Computed values

freestanding (100)-oriented monoclinic HfO2 (P21/c) thin film with a thickness of 6 cation layers, under +3% biaxial strain, clean surfaces by HSE06 on r²SCAN+rVV10 geometries (remark: not checked against measurements; the k-mesh can miss a band edge) => E_vac − E_CBM(bulk) averaged over both faces 3.17 eV
freestanding (011)-oriented Hf0.5Zr0.5O2 thin film 8 cation layers thick, cut from the ferroelectric orthorhombic Pca2_1 phase, polar axis along c, alternating Hf and Zr planes, 2 H2O adsorbed on each surface and 1 H⁺ transferred from the positive to the negative surface per 37 Å² cell by r²SCAN+rVV10 (remark: not checked against measurements; sensitive to the arrangement of H; the k-mesh can miss a band edge) => electron affinity of the P+ face measured from the bulk E_C 2.89 eV, electron affinity from the bulk CBM at the negative polar surface 1.52 eV
freestanding (001)-oriented ZrO2 thin film 6 cation layers thick, cut from the ferroelectric orthorhombic Pca2_1 phase, polar axis along c, 3 H2O adsorbed on each surface and 1 H⁺ transferred from the positive to the negative surface per 27 Å² cell by HSE06 on r²SCAN+rVV10 geometries (remark: not checked against measurements; some molecules are loosely bound and turn easily; sensitive to the arrangement of H; the k-mesh can miss a band edge) => electron affinity of the P+ face measured from the bulk E_C 1.64 eV, electron affinity from the bulk CBM at the negative polar surface 0.62 eV